First-principles data

DFT-PBE run on B₂FeOsW (space group Pnnm) finished: volume = 10 Å³/atom